Calculated properties

Q: What does GFN1-xTB (tight binding) give for GeSi11 (Pmm2, no. 25) (+3% axial strain in the [010] direction)?
A: The softest optical mode frequency at q = 0 (negative if unstable) is 81.75 cm-1.